DFT results

Compound & Space group & System & Method & Remark & Result & observed \\
\hline
K$_2$HSeI & P2$_1$/m & - & r2SCAN & - & mass per unit volume 2.845 g/cm3; avg. NN distance r$_{NN}$ 2.482 angstrom; length of lattice vector a 6.978 angstrom; cell parameter along the b axis 5.092 angstrom; lattice parameter c 9.439 angstrom; β (conventional cell) 97.09 ° & - \\
Hf2SnPtS8 & C2/m & - & LC-ωPBE & - & calculated E$_{gap}$ 6.1 eV & - \\
Sr$_3$BaSbBr$_5$ & Imm2 & -0.8% isotropic strain within the (010) plane & PBEsol & doubtful & low-frequency dielectric constant 9 & - \\
zinc-blende BeS & F-43m & +2% uniaxial strain along [110] & TASK & - & calculated E$_{gap}$ 4.2 eV & unstrained BeS (F-43m): band gap = 5.5 eV \\
In$_3$PdRh$_2$Mg$_3$ & P$\bar{6}$2m & - & PBEsol & without LO-TO splitting & maximum zone-center phonon frequency (no LO-TO splitting) 299 cm^-1 & - \\
TaSrP$_2$O$_8$ & C2/m & cell parameters taken from SrVP$_2$O$_8$ & r2SCAN & - & wavenumber of the lowest-lying optical phonon at the Brillouin zone centre (negative if imaginary) -40.25 cm^-1 & - \\
Ga$_2$LiGe & P4/mmm & - & PBEsol & - & resistivity–mean free path product in the basal plane 8.260 10⁻¹⁶ Ω m²; (ρλ)_c 6.293 10⁻¹⁶ Ω m²; Poisson's ratio (Hill) 0.357; polycrystalline longitudinal sound velocity 3.837 km/s; polycrystalline shear wave velocity 1.808 km/s; elastic-constant Debye temperature T$_D$ 238.5 K & - \\
AlCuZn & Ama2 & - & PET-MAD-S 1.6 (machine-learned potential) & doubtful: it relaxed to a cell whose proportions differ from the given one's by over 8% & mean atomic volume 13 A^3/atom & - \\